DFT results

Q: What does LDA give for orthorhombic OsAl₂ (space group Immm)?
A: The net magnetization is 0.00 Bohr magnetons per atom.